Simulation summary

We ran RPBE on the (100) surface plane of matlockite (PbFCl) (P4/nmm, No. 129) (10.2 Å thin film) and found that its VBM depth below vacuum is 6.23 eV.

We ran r2SCAN+rVV10 on Cs2SrPbF6 (Fm-3m, No. 225) (remark: doubtful: it includes the strain energy of another functional's geometry) and found that its formation energy is -3.23 eV/atom.

We ran PBEsol on the (110) surface plane of CoAl7 (P2/m, No. 10) (4.8 Å thin film) and found that its average nearest-neighbor distance is 2.531 Å, its separation of the film's two opposite outermost atomic planes is 3.357 Å and its shortest interatomic contact is 2.414 Å.

We ran PBE on the (110) surface plane of Heusler TiCo2Mn (4.1 Å thin film) (remark: doubtful) and found that its magnetization M is 1.06 μ_B/atom.

We ran PBEsol on Ba2FeNbO6 (P4/mmm) (remark: not the ground state) and found that its lattice parameter along the a axis is 3.983 Å and its unit-cell edge length c is 8.204 Å.

When Au2InGa2 (P63/mmc) is calculated with optB86b-vdW, the mean density of states in a window of roughly ±0.4 eV centred on EF is 0.346 states/eV per atom.

As measured, Zn (P63/mmc) has a mean surface energy of 0.83 J/m² (solid-vapor, at the melting point). When the (10-10) surface plane of hexagonal close-packed zinc (9.1 Å thin film) is calculated with PBE+D3, the E_surf is 1.04 J m-2.

When the (11-20) surface plane of vanadium monoselenide (VSe) (P63/mmc, No. 194) (7.3 Å thin film) is calculated with WC (remark: not the ground state), the magnetization M is 1.04 μ_B/atom.

We ran HSE06 on a 2D sheet of BiSbSe3 (R3m, No. 160) (thickness of 2 layers) and found that its theoretical minimum direct energy gap is 0.741 eV.

When AlAs (F-43m) is measured, the ionisation energy is 6 eV. We ran r2SCAN on the (110) surface of zinc-blende AlAs (F-43m) (8.1 Å film) and found that its VBM depth below vacuum is 5.66 eV.

When the neutral H interstitial in MgCd2STe2 (I-4m2, No. 119) (30-atom simulation cell, with respect to the elemental phases) is calculated with PBE, the energy of formation is 1.43 eV.

When HfTiN2 (P4/mmm, No. 123) is calculated with r2SCAN, the mean density of states in a window of roughly ±0.4 eV centred on EF is 0.413 states/eV per atom, the Voigt–Reuss–Hill shear modulus is 182.7 GPa, the VRH Young's modulus is 450.8 GPa, the mixing energy relative to TiN and HfN in the Fm-3m structure is 27.12 meV atom⁻¹, the Poisson's ratio (Voigt–Reuss–Hill average) is 0.234 and the polycrystalline longitudinal elastic wave velocity vl is 7.289 km s⁻¹.